| Crystal | Case | Functional | Remark | Segregation energy relative to a substitutional site in bulk HfO2 (negative = favorable segregation) [eV] |
|---|---|---|---|---|
| N substitution for O at the (-111) twin boundary in m-HfO2 | substituting on the most open O site, charge -1, one solute atom per 1.32 nm² | r²SCAN | not checked against measurements; no finite-size charge correction; the two grains differ in potential | 0.15 |